Simulation summary

Y2O2(SO4) (I-42m) | DFT-r2SCAN | formation enthalpy -2.89 eV/atom
MgIr3 (I4/mmm) | DFT-r2SCAN | theoretical VBM–CBM gap 0.00 eV
tetragonal ZnK3F5 (P4/mmm, no. 123) | DFT-r2SCAN | formation enthalpy -2.88 eV/atom
tetragonal Ag4O5Se (I-4, no. 82) | DFT-r2SCAN | crystallographic density Dx 6.15 g cm⁻³ | energy above the convex hull of competing phases 39 meV/atom | cohesive energy 3.19 eV/atom
cubic HfLu3N4 (Pm-3m, no. 221) | DFT-PBE | theoretical VBM–CBM gap 0.00 eV
orthorhombic TlO4N (Pcca, no. 54) | r2SCAN+rVV10 | formation enthalpy -0.47 eV/atom
tetragonal Ta4TiC5 (I4/m, no. 87) | DFT-r2SCAN | formation enthalpy -0.79 eV/atom
monoclinic Ni2CoFeP2 (P21/m, no. 11) | DFT-r2SCAN | formation enthalpy -0.42 eV/atom